{"formula": "Cs2PtF6", "sg": "Fm-3m", "xc": "LDA", "mean electron effective mass [electron masses]": 2.04}
{"formula": "natisite-type lithium titanium silicate", "xc": "PBEsol", "volume [Å³ per atom]": 10.1}
{"formula": "ZrTi3N4", "sg": "C2/m", "case": "(010) surface, 7.7 Å film", "xc": "PBE", "work function [eV]": 2.93}
{"formula": "AgAl5", "sg": "P2/m, No. 10", "case": "(001) facet, 6.9-Å-thick slab", "xc": "LDA", "density of states within about 0.2 eV of the Fermi level [states/eV per atom]": 0.507}
{"formula": "wurtzite cadmium selenide", "case": "(11-20) facet, 10.8-Å-thick slab", "xc": "PBEsol", "surface energy [J/m²]": 0.31}
{"formula": "In4AlP5", "sg": "I-4, No. 82", "case": "(100) facet, 18.5-Å-thick slab", "xc": "PBE", "ionization potential [eV]": 4.40}
{"formula": "FeCoNi", "sg": "I4mm, No. 107", "case": "(100) facet, 3.7-Å-thick slab", "xc": "PBEsol", "work function [eV]": 4.44}
{"formula": "cinnabar mercury telluride", "case": "(10-10) facet, 5.2-Å-thick slab", "xc": "PBEsol", "electron affinity [eV]": 4.14, "experiment": "HgTe (F-43m): electron affinity 5.5 eV"}